Crystal; Symmetry; Case; Theory; Remark; Result
VO; R-3m; -; r2SCAN+SOC; -; "density of electronic states g(E) within roughly 0.2 eV on either side of the Fermi level 0.671 states/eV per atom; Fermi velocity averaged over the Fermi surface 4.719 10⁵ m/s"
SnGaMn; I4mm, tetragonal; -; r2SCAN+SOC; not the ground state; "density of electronic states g(E) within roughly 0.2 eV on either side of the Fermi level 0.717 states/eV per atom; maximum local spin moment 2.934 Bohr magnetons; maximum absolute local orbital moment 0.028 Bohr magnetons"
SnNiRhCd; F-43m, cubic; -; rSCAN; -; "density of electronic states g(E) within roughly 0.2 eV on either side of the Fermi level 0.624 states/eV per atom; Fermi velocity averaged over the Fermi surface 5.489 10⁵ m/s"
ZrAl3-type InPd3; -; +2% biaxial strain in the (100) plane, other dimensions held; DFT-r2SCAN; doubtful: the average over energy may be far from the value at the Fermi level itself, and can even change the other way; density of electronic states g(E) within roughly 0.2 eV on either side of the Fermi level 0.317 states/eV per atom
Pd2AuAgSn; P3m1; on the lattice of Pd2AuInSn; DFT-r2SCAN; -; "density of electronic states g(E) within roughly 0.2 eV on either side of the Fermi level 0.419 states/eV per atom; unscreened plasma energy averaged over polarisation directions 6.161 eV; Drude plasma frequency for light polarized in the basal plane 6.615 eV; bare c-axis plasma frequency ω_p,c 5.134 eV; orientationally averaged ρλ figure of merit 11.40 10⁻¹⁶ Ω m²; ρλ figure of merit for basal-plane transport 10.16 10⁻¹⁶ Ω m²"
MoO2I2; C2/c, monoclinic; -; optB88-vdW; -; density of electronic states g(E) within roughly 0.2 eV on either side of the Fermi level 0.196 states/eV per atom
PtCu4; C2/m, monoclinic; -; DFT-r2SCAN; -; "density of electronic states g(E) within roughly 0.2 eV on either side of the Fermi level 0.313 states/eV per atom; unscreened plasma energy averaged over polarisation directions 6.653 eV; orientationally averaged ρλ figure of merit 9.543 10⁻¹⁶ Ω m²"
MgAuCuSn; F-43m; -; BEEF-vdW; -; "density of electronic states g(E) within roughly 0.2 eV on either side of the Fermi level 0.319 states/eV per atom; Fermi velocity averaged over the Fermi surface 9.452 10⁵ m/s"
CoB; Pnma, orthorhombic; +3% biaxial strain in the (010) plane; DFT (LDA); -; "density of electronic states g(E) within roughly 0.2 eV on either side of the Fermi level 0.312 states/eV per atom; E_strain 20.87 meV/atom; mean in-plane stress σ_∥ (positive = tensile) 14.16 GPa"
Cd4Sr; I4/mmm, tetragonal; on the lattice of SrIn4; DFT-HSE06; -; density of electronic states g(E) within roughly 0.2 eV on either side of the Fermi level 0.508 states/eV per atom
GaTi6O; R-3, rhombohedral; -; rev-vdW-DF2; -; density of electronic states g(E) within roughly 0.2 eV on either side of the Fermi level 0.936 states/eV per atom
SnPtPd2; P4/mmm, tetragonal; -; DFT-HSE06; -; "density of electronic states g(E) within roughly 0.2 eV on either side of the Fermi level 0.172 states/eV per atom; Fermi velocity averaged over the Fermi surface 3.539 10⁵ m/s; modulus of rigidity (Hill average) 68.56 GPa; Young's modulus (Voigt–Reuss–Hill average) 182.9 GPa; C11 252.4 GPa; C12 164.6 GPa"